{"formula": "Y2CoFeO6", "sg": "C2/m, No. 12", "xc": "r2SCAN+U", "band gap pressure coefficient [meV/GPa]": -4.0, "theoretical band gap volume deformation potential [eV]": 0.74, "d ln M/d ln V": 0.61, "bulk modulus under hydrostatic loading [GPa]": 183}
{"formula": "Cu2FeInS4", "sg": "I-42m, No. 121", "xc": "r2SCAN", "rms thermal displacement of S atoms parallel to c at 298 K [Å]": 0.097, "r.m.s. amplitude of thermal vibration of S transverse to the c-axis at T = 298 K [Å]": 0.100}
{"formula": "MgO(100) (Fm-3m)/BP(100) (F-43m) interface", "xc": "r2SCAN+rVV10 with HSE06 band edges", "valence-band edge of the film above that of the substrate [eV]": -3.30, "conduction-band edge of the film above that of the substrate [eV]": 1.45}
{"formula": "Rb3Au3Bi2", "sg": "R-3m, No. 166", "xc": "r2SCAN+rVV10", "V_zz(Au) [×10²¹ V/m²]": -37.2, "asymmetry parameter of the electric field gradient at Au": 0.26, "Au NQCC (absolute value) [MHz]": 493, "highest pure quadrupole resonance frequency of gold [MHz]": 249}
{"formula": "Cs3HgCl5", "sg": "I4/mcm, No. 140", "xc": "r2SCAN+rVV10", "V_zz(Hg) [×10²¹ V/m²]": -3.84, "asymmetry parameter of the electric field gradient at Hg": 0.00, "Hg NQCC (absolute value) [MHz]": 35.9, "highest pure quadrupole resonance frequency of mercury [MHz]": 18.0}
{"formula": "β-barium hexafluorozirconate", "case": "vacancy on the F sublattice, site 16o at 0.19 0.13 0.75", "xc": "HSE06", "transition level ε(0/−) measured down from the CBM [eV]": 0.29}
{"formula": "Ca6Co3RhO12", "sg": "P-1, No. 2", "xc": "r2SCAN+U shifted to the HSE06 gap", "linear absorption coefficient (direct transitions, 589 nm) [per μm]": 10, "ideal solar cell efficiency for a 0.5 μm thick absorber with direct absorption only [%]": 28.2}
{"formula": "SrMgAu2Ge2", "sg": "P-3m1, No. 164", "xc": "r2SCAN", "Au NQCC (absolute value) [MHz]": 304, "highest pure quadrupole resonance frequency of gold [MHz]": 152}
{"formula": "BaPtAl9", "sg": "P63/mmc, No. 194", "xc": "r2SCAN", "V_zz(Pt) [×10²¹ V/m²]": -3.31, "asymmetry parameter of the electric field gradient at Pt": 0.00}
{"formula": "Cu2InGaO4", "sg": "P-3m1, No. 164", "case": "Ga-on-In antisite, in the growth that favours it most", "xc": "r2SCAN with HSE06 band edges", "remark": "Its formation energy is below zero at every Fermi level, so either the crystal takes up this defect in bulk, or a competing phase that would limit it isn't listed", "E_form (E_F at midgap) [eV]": -0.48}
{"formula": "beryllium sulphide", "sg": "P63mc, No. 186", "case": "hole transport", "xc": "HSE06 with spin–orbit coupling", "thermopower at 300 K for a doping level of 1e+18 cm⁻³ [μV K⁻¹]": 517, "thermopower at 300 K for a doping level of 1e+19 cm⁻³ [μV K⁻¹]": 322, "thermopower at 300 K for a doping level of 1e+20 cm⁻³ [μV K⁻¹]": 157, "thermopower at 300 K for a doping level of 1e+21 cm⁻³ [μV K⁻¹]": 65}
{"formula": "MgIr2Al2", "sg": "P4/mbm, No. 127", "xc": "r2SCAN", "Ir NQCC (absolute value) [MHz]": 503, "highest pure quadrupole resonance frequency of iridium [MHz]": 267}
{"formula": "Ti6CoIn2", "sg": "P-62m, No. 189", "xc": "r2SCAN with spin–orbit coupling", "Co orbital magnetic moment (spin quantization axis along c) [μ_B]": 0.006}
{"formula": "Mg3Au2Zn2P4", "sg": "P-3m1", "xc": "r2SCAN", "V_zz(Au) [×10²¹ V/m²]": 49.2, "asymmetry parameter of the electric field gradient at Au": 0.00, "Au NQCC (absolute value) [MHz]": 651, "highest pure quadrupole resonance frequency of gold [MHz]": 326}
{"formula": "Ti2Rh2Au", "sg": "P4/mbm", "case": "197Au Mössbauer spectrum", "xc": "r2SCAN", "quadrupolar splitting for Au [mm/s]": 2.16, "V_zz(Au) [×10²¹ V/m²]": 20.3, "asymmetry parameter of the electric field gradient at Au": 0.00}
{"formula": "Cs8I4Br3", "sg": "C2/m, No. 12", "xc": "r2SCAN+rVV10", "magnetic moment per atom [Bohr magnetons per atom]": 0.00}
{"formula": "K2AmTeO6", "sg": "Fm-3m, No. 225", "xc": "r2SCAN", "number of electrons in occupied 5s states per Te atom": 0.7, "barycentre of the filled part of the Te 5s band referenced to the valence band edge E_v [eV]": -9.53, "number of electrons in occupied 5p states per Te atom": 1.2, "barycentre of the filled part of the Te 5p band referenced to the valence band edge E_v [eV]": -5.66, "number of electrons in occupied 2p states per O atom": 4.9, "barycentre of the filled part of the O 2p band referenced to the valence band edge E_v [eV]": -2.55}
{"formula": "AuMo6Te6", "sg": "C2, No. 5", "case": "Au-197 Mossbauer data", "xc": "r2SCAN+rVV10", "quadrupolar splitting for Au [mm/s]": 1.10, "V_zz(Au) [×10²¹ V/m²]": 9.08, "asymmetry parameter of the electric field gradient at Au": 0.94}
{"formula": "MoOF2", "sg": "I4/m, No. 87", "xc": "HSE06", "largest magnitude of the magnetisation integrated over one Mo-centred atomic sphere [μ_B]": 1.52}
{"formula": "Zr2MnFe", "sg": "Fm-3m, No. 225", "xc": "r2SCAN", "T_C [K]": 909, "T_ord (mean field) [K]": 1170, "T_CW [K]": 1170, "magnon band width [meV]": 377, "spin wave stiffness parameter D_sw [meV Å²]": 932, "exchange stiffness constant A_ex [pJ/m]": 20}
{"formula": "sillenite Bi12GeO20", "case": "substitutional Sn impurity at the Bi site, in the growth that favours it most", "xc": "r2SCAN with HSE06 band edges", "formation energy in the +1 charge state with the Fermi level at the valence band maximum [eV]": -0.57}
{"formula": "Rb2Hg2TeO6", "sg": "C2/m, No. 12", "xc": "r2SCAN", "V_zz(Hg) [×10²¹ V/m²]": 31.8, "asymmetry parameter of the electric field gradient at Hg": 0.40}
{"formula": "Ca3Ga2Si3O12 garnet", "case": "at 300 K", "xc": "r2SCAN", "lattice thermal conductivity [W/mK]": 8.0, "κ_ph with boundary scattering for 100 nm grains [W/mK]": 5.0, "thermal diffusivity of the lattice [mm²/s]": 3.0, "percentage contribution of tunneling to thermal conductivity": 16}
{"formula": "orthorhombic calcium titanium oxide", "case": "substitutional Cl impurity at the O site, site 4c at 0.48 0.25 0.58, in the growth that favours it most", "xc": "r2SCAN with HSE06 band edges", "remark": "further charges may be stable; By its imaginary polar vibration the perfect crystal would distort at 0 K, and these numbers are for the undistorted form", "formation energy in the +1 charge state with the Fermi level at the valence band maximum [eV]": -1.56}